First-principles data

Calculations on trigonal Cs5H23 (space group P3, No. 143) with r2SCAN meta-GGA yield a volume per atom of 21.7 Å³ per atom. With r2SCAN meta-GGA, we obtain for α-AlH4K a net spin moment of 0.00 μB/atom.